| crystal | theory | remark | result |
|---|---|---|---|
| amorphous SiO2 with a Re3Ru metal gate | DFT (r2SCAN) | a learned potential made the glass | effective work function (EWF) 4.268 eV; vacuum WF of the gate electrode with the dielectric removed 4.446 eV; unrelaxed work of adhesion 1.010 J/m² |
| amorphous HfO2 with a crystalline CdW metal gate, interfacial oxygen 7 nm⁻² | DFT (r2SCAN) | a learned potential made the glass; this method failed its lab check | effective work function (EWF) 4.592 eV |
| amorphous HfO2 with a largely disordered Tc3Zr metal gate, interfacial oxygen 7 nm⁻² | DFT (r2SCAN) | a learned potential made the glass; this method failed its lab check | effective work function (EWF) 4.238 eV |
| amorphous HfO2 with a crystalline TaWC2 metal gate, interfacial oxygen 4.5 nm⁻² | DFT (r2SCAN) | a learned potential made the glass; this method failed its lab check | effective work function (EWF) 4.127 eV |